Calculated properties

beta-SiC, $\mathrm{Au_{Si}}$, 3C polytype, charge +1, spin 1, about C1 symmetry, nucleus: Au with 4 C at 2.10 to 2.12 Å, part of the defect, 2.12 Å from the atom with the most spin by HSE06 hybrid DFT (remark: transition-metal guests' couplings missed their lab check; the ground state is unsure; the orbital term is left out, and may be large) → isotropic HFCC of gold-197 -76.7 MHz, b(¹⁹⁷Au) (A$_{∥}$ = A$_{iso}$ + 2b) -11.3 MHz
rutile SnO$_{2}$ (P4$_{2}$/mnm), $\mathrm{Au_{Sn}}$, charge -1, spin 1, about D2h symmetry, nucleus: Au with 6 O at 2.13 to 2.16 Å, part of the defect and with the most spin by HSE06 hybrid DFT (remark: transition-metal guests' couplings missed their lab check; the ground state is unsure; the orbital term is left out, and may be large) → isotropic HFCC of gold-197 -143 MHz, b(¹⁹⁷Au) (A$_{∥}$ = A$_{iso}$ + 2b) -2.23 MHz
Si, $\mathrm{Au_{Si}}$–$\mathrm{Fe_{i}}$ complex, charge 0, spin 3/2, about Cs symmetry, nucleus: Au with 4 Si at 2.33 to 2.47 Å and 1 Fe at 2.56 Å, part of the defect, 2.56 Å from the atom with the most spin by r2SCAN on HSE06 geometries (remark: transition-metal guests' couplings missed their lab check) → isotropic HFCC of gold-197 10.3 MHz, b(¹⁹⁷Au) (A$_{∥}$ = A$_{iso}$ + 2b) 2.24 MHz
GaN, $\mathrm{Au_{i}}$, charge 0, spin 1/2, about C1 symmetry, nucleus: Au with 2 N at 1.99 to 2.04 Å and 5 Ga at 2.29 to 2.69 Å, part of the defect, 2.29 Å from the atom with the most spin by DD-PBE0 on HSE06 geometries (remark: transition-metal guests' couplings missed their lab check) → isotropic HFCC of gold-197 12.8 MHz, b(¹⁹⁷Au) (A$_{∥}$ = A$_{iso}$ + 2b) 0.78 MHz